CoCl2 (10-14) surface, reaction Co* + 2 Cl* + 2 CH4(g) → Co vacancy + Co(CH3)2(g) + 2 HCl(g) at a top Co atom (originally bonded to 5 Cl), cell area 1.49 nm²
functional: HSE06-D3(BJ)//r2SCAN+rVV10
remark: r2SCAN+rVV10 missed its lab check on which materials etch
overall reaction energy per removed atom: 7.02 eV

HfF4 (100) surface, reaction Hf* + 4 F* + HNMe2(g) → Hf vacancy + HfF3(NMe2)(g) + HF(g) at a top Hf atom (originally bonded to 6 F), cell area 1.52 nm²
functional: r2SCAN+rVV10
remark: this method missed its lab check on which materials etch
overall reaction energy per removed atom: 4.75 eV

CuI(110), reaction Cu* + I* + TMEDA(g) → Cu vacancy + CuI(TMEDA)(g) (TMEDA = tetramethylethylenediamine) at a top Cu atom (originally bonded to 3 I), 1.52 nm² cell
functional: HSE06-D3(BJ)//r2SCAN+rVV10
remark: not checked against measurements; includes a rearrangement of the surface; the vacancy's form may be peculiar to r2SCAN+rVV10
overall reaction energy per removed atom: 2.39 eV

CuCl2 (001) surface, reaction Cu* + 2 Cl* + THF(g) → Cu vacancy + CuCl2(THF)(g) at a top Cu atom (originally bonded to 4 Cl), cell area 1.67 nm²
functional: RPBE//r2SCAN+rVV10
remark: not checked against measurements; a lower magnetic state may exist; its electronic state is in doubt
overall reaction energy per removed atom: 0.91 eV

fluorinated bixbyite In2O3(111), with 3.4 F per nm², reaction In* + 3 F* + 2 H(Me2amd)(g) → In vacancy + InF(Me2amd)2(g) + 2 HF(g) (Me2amd = N,N'-dimethylacetamidinate) at a top In atom (originally bonded to 3 O and 3 F), 1.78 nm² cell
functional: RPBE//r2SCAN+rVV10
remark: r2SCAN+rVV10 missed its lab check on which materials etch
overall reaction energy per removed atom: 3.55 eV

LiF(100), reaction Li* + F* + HBr(g) → Li vacancy + LiBr(g) + HF(g) at a top Li atom (originally bonded to 5 F), 1.18 nm² cell
functional: ωB97M-V//r2SCAN+rVV10
remark: r2SCAN+rVV10 missed its lab check on which materials etch
overall reaction energy per removed atom: 3.56 eV

SnF4 (001) surface, reaction Sn* + 4 F* + 2 Hacac(g) → Sn vacancy + SnF2(acac)2(g) + 2 HF(g) at a top Sn atom (originally bonded to 6 F), cell area 1.65 nm²
functional: ωB97M-V//r2SCAN+rVV10
remark: r2SCAN+rVV10 missed its lab check on which materials etch
overall reaction energy per removed atom: 3.23 eV

(0001) surface of fluorinated α-Al2O3, 15.3 F atoms/nm², reaction Al* + 3 F* + 3 H(Me2amd)(g) → Al vacancy + Al(Me2amd)3(g) + 3 HF(g) (Me2amd = N,N'-dimethylacetamidinate) at a top Al atom (originally bonded to 3 O and 3 F), cell area 1.37 nm²
functional: HSE06-D3(BJ)//r2SCAN+rVV10
remark: r2SCAN+rVV10 missed its lab check on which materials etch
overall reaction energy per removed atom: 5.33 eV

HfF4 (100) surface, reaction Hf* + 4 F* + 3 HCOOH(g) → Hf vacancy + HfF(HCOO)3(g) + 3 HF(g) at a top Hf atom (originally bonded to 6 F), cell area 1.52 nm²
functional: RPBE//r2SCAN+rVV10
remark: r2SCAN+rVV10 missed its lab check on which materials etch
overall reaction energy per removed atom: 1.99 eV

bulk MgCl2 [R-3m], etch reaction MgCl2(s) + 2 PEt3(g) → MgCl2(PEt3)2(g)
functional: HSE06-D3(BJ)//r2SCAN+rVV10
remark: only r2SCAN+rVV10 has a lab check's verdict
overall reaction energy per removed atom: 0.28 eV

bulk NiCl2 [R-3m], etch reaction NiCl2(s) + iPrOH(g) → NiCl(OiPr)(g) + HCl(g)
functional: rev-vdW-DF2//r2SCAN+rVV10
remark: only r2SCAN+rVV10 has a lab check's verdict
overall reaction energy per removed atom: 2.43 eV

(100) ScF3 at the fivefold site, reaction Sc* + 3 F* + 2 SiBr4(g) → Sc vacancy + ScFBr2(g) + 2 SiFBr3(g) at a top Sc atom (originally bonded to 5 F), cell area 1.62 nm²
functional: ωB97M-V//r2SCAN+rVV10
remark: r2SCAN+rVV10 missed its lab check on which materials etch; the vacancy's form may be peculiar to r2SCAN+rVV10
overall reaction energy per removed atom: 4.58 eV

CuCl (110) surface, reaction Cu* + Cl* + 2 CNCH3(g) → Cu vacancy + CuCl(CNCH3)2(g) at a top Cu atom (originally bonded to 3 Cl), cell area 1.60 nm²
functional: ωB97M-V//r2SCAN+rVV10
remark: not checked against measurements; the whole slab distorted, so it may not be the real surface
overall reaction energy per removed atom: 0.52 eV

MnCl2 (10-14) surface, reaction Mn* + 2 Cl* + PMe3(g) → Mn vacancy + MnCl2(PMe3)(g) at a top Mn atom (originally bonded to 5 Cl), cell area 1.58 nm²
functional: RPBE//r2SCAN+rVV10
remark: not checked against measurements
overall reaction energy per removed atom: 0.25 eV

non-crystalline AlF3, reaction Al* + 3 F* + CH4(g) → Al vacancy + AlF2(CH3)(g) + HF(g) at a top Al atom (originally bonded to 5 F), cell area 1.39 nm²
functional: RPBE//r2SCAN+rVV10
remark: r2SCAN+rVV10 missed its lab check on which materials etch; one site of one small amorphous model
overall reaction energy per removed atom: 4.06 eV

YF3 (010) surface, reaction Y* + 3 F* + 2 HNMe2(g) → Y vacancy + YF(NMe2)2(g) + 2 HF(g) at a top Y atom (originally bonded to 8 F), cell area 1.66 nm²
functional: RPBE//r2SCAN+rVV10
remark: r2SCAN+rVV10 missed its lab check on which materials etch
overall reaction energy per removed atom: 6.42 eV